Computed values

TiRuPtCu (Pmmm) | r2SCAN | field gradient Vzz (Pt): 16.7 ×10²¹ V/m² | field gradient's asymmetry (Pt): 0.13
Cu₁₅Si₄ (I-43d) | r2SCAN | lowest plasmon: 17.16 eV
YSbS₃ (P2₁/m), F-for-S substitution, Wyck. 2e, frac. coords [0.81, 0.25, 0.97] | HSE06 | transition level above valence band (+1/-1): 1.02 eV | transition level below conduction band (+1/-1): 0.36 eV
YOsPO (P4/nmm) | r2SCAN | field gradient Vzz (Os): 23.3 ×10²¹ V/m² | field gradient's asymmetry (Os): 0.00 | quadrupole coupling size (Os): 484 MHz | highest NQR line (Os): 242 MHz
Fe₃Ni₂Ir (Cmmm) | r2SCAN | field gradient Vzz (Ir): 6.40 ×10²¹ V/m² | field gradient's asymmetry (Ir): 0.24 | quadrupole coupling size (Ir): 126 MHz | highest NQR line (Ir): 63.8 MHz
yttrium oxytungstate (P2₁2₁2₁), valence-band holes | HSE06 (remark: The holes are so heavy that they may hop rather than move in bands, which the calculation assumes) | Seebeck coefficient at 300 K (doping 1e+18 per cm³): 690 μV/K | Seebeck coefficient at 300 K (doping 1e+19 per cm³): 491 μV/K | Seebeck coefficient at 300 K (doping 1e+20 per cm³): 294 μV/K | Seebeck coefficient at 300 K (doping 1e+21 per cm³): 112 μV/K
β-potassium ditelluride (P6₃/mmc), valence-band holes | HSE06 + spin-orbit coupling | Seebeck coefficient at 300 K (doping 1e+21 per cm³): 32 μV/K
HfTi5N5 (C2/m), neutral Hf vacancy, Hf-rich | r2SCAN (remark: ends as Ti on Hf's site beside a vacancy of Ti) | change of net moment: 0.0 μB
CsV₄S₈ (C2) | r²SCAN shifted to the HSE06 gap | refractive index at 589 nm (at 6° from a): 2.01 | refractive index at 589 nm (along b): 2.45 | refractive index at 589 nm (nearly perpendicular to the ab plane): 2.48
Al₂Se₅ (C2/m) | HSE06 + spin-orbit coupling | undoped Seebeck coefficient with scattering by density of states (900 K): -936 μV/K
Hf₃NiIr₂ZnGa₂ (Amm2), 193Ir nuclear gamma resonance (NGR) spectrum | r2SCAN | quadrupole splitting (Ir): 5.47 mm/s | field gradient Vzz (Ir): 35.4 ×10²¹ V/m² | field gradient's asymmetry (Ir): 0.08
ErNi₂Ge₂ (I4/mmm) | r2SCAN | width of hyperbolic range: 0.00 eV
AuOF (R-3), antisite F on the O sublattice | r²SCAN with HSE06 band edges | transition level below conduction band (0/-1): 0.32 eV
EuNiIn₂ (Cmcm) | r²SCAN+U | Curie temperature: 63 K | mean field temperature: 81 K | Curie Weiss temperature: 81 K | magnon bandwidth: 9.5 meV
BaIrGa4 (Pmma) | r2SCAN | quadrupole coupling size (Ir): 99.3 MHz | highest NQR line (Ir): 50.6 MHz
Nb₂Co₇ (Fmmm) | r²SCAN + spin-orbit coupling | magnetic anisotropy constant: 0.93 MJ/m³ | magnetic anisotropy energy: 0.091 meV per magnetic atom | magnetic anisotropy field: 2.2 T | magnetic hardness parameter: 1.04 | bound on the energy product: 217 kJ/m³
Ba₂Mg₂Sb₃ (C2/m) | HSE06 + spin-orbit coupling | undoped conductivity over relaxation time (300 K): 7e-06 ×10¹⁸ per Ω m s
As₂TeSe₂ (C2/m), antisite Te on the As sublattice, 4i position, fractional coordinates 0.12, 0, 0.43 | HSE06 | transition level above valence band (+1/-1): 0.63 eV | transition level below conduction band (+1/-1): 0.37 eV
Th(NO3)2(OH)2·2H2O (C2/c), holes | HSE06 + spin-orbit coupling (remark: The holes are so heavy that they may hop rather than move in bands, which the calculation assumes) | Seebeck coefficient at 900 K (doping 1e+18 per cm³): 848 μV/K | Seebeck coefficient at 900 K (doping 1e+19 per cm³): 650 μV/K | Seebeck coefficient at 900 K (doping 1e+20 per cm³): 451 μV/K | Seebeck coefficient at 900 K (doping 1e+21 per cm³): 252 μV/K
Nb₂O₅(100) on Al₆Ge₅(10-11) | r²SCAN+rVV10 | work of separation: 1.42 J/m² | interface dipole: 0.14 eV
P63mc BeO(10-10) on P4/nmm Bi2OS2(001) | r²SCAN+rVV10 with HSE06 band edges | valence offset (film less substrate): -2.94 eV | conduction offset (film less substrate): 5.99 eV
La₂IrPdAg (P4/nmm), 193Ir nuclear gamma resonance (NGR) spectrum | r2SCAN | quadrupole splitting (Ir): 1.46 mm/s | field gradient Vzz (Ir): 9.49 ×10²¹ V/m² | field gradient's asymmetry (Ir): 0.00
Y3Mg3PdGa2 (P-62m), neutral Mg vacancy, Mg-rich | r2SCAN (remark: ends as Ga on Mg's site beside a vacancy of Ga) | formation energy: 1.48 eV
Na3Mg2FeO6 (C2/m) | r²SCAN + spin-orbit coupling | orbital moments (spins along [0.52 0 1], Fe): 0.005 μB | orbital moments (spins along b, Fe): 0.007 μB
BaZnGaF₇ (P2₁/c), H interstitial, in the growth limit that most favours this defect | r²SCAN with HSE06 band edges | formation energy with Fermi level in mid gap: 0.46 eV
K₂(OH)Br (P2₁/m), Ba-for-K substitution, 2e site at (0.21, 0.25, 0.97), most favorable growth conditions for the defect | r²SCAN with HSE06 band edges (remark: further charges may be stable) | formation energy with Fermi level at valence band top (charge +1): -2.92 eV | formation energy with Fermi level at valence band top (charge 0): 2.07 eV
Pb₂Se₅ (P1) | r²SCAN+rVV10 | vibrational free energy (100 K): 8 meV/atom
TlGeICl₂ (Cm) | r²SCAN+rVV10 shifted to the HSE06 gap | direct absorption at 589 nm: 8.8 per μm
ScAuSb₂ (Cm) | r2SCAN | quadrupole coupling size (Au): 156 MHz | highest NQR line (Au): 79.3 MHz
MoCo₂Ir (Cmcm) | r²SCAN + spin-orbit coupling | orbital moments (spins along c, Mo): 0.007 μB | orbital moments (spins along b, Mo): -0.005 μB | orbital moments (spins along b, Ir): 0.010 μB
Y₁₂Co₆Ge (Im-3) | r2SCAN | magnon bandwidth: 339 meV
Mg₂Al₂Te₂Se₃ (P-3m1) | r²SCAN + spin-orbit coupling | undoped Seebeck coefficient (a, 900 K): -852 μV/K | undoped Seebeck coefficient (c, 900 K): -1074 μV/K